Calculated properties

| formula | symmetry | method | result |
|---|---|---|---|
| Ca2Ir2Ga | C2/c | r2SCAN | 3d-projected local density of states at the Fermi level per eV per calcium atom 0.16; 5d-projected local density of states at the Fermi level per eV per iridium atom 0.68; 4s-projected local density of states at the Fermi level per eV per gallium atom 0.050; 4p-projected local density of states at the Fermi level per eV per gallium atom 0.45 |
| BaCuPuSe3 | Cmcm | r2SCAN+rVV10 | magnitude of m<sub>s</sub>(Pu) with SOC 4.62 Bohr magnetons |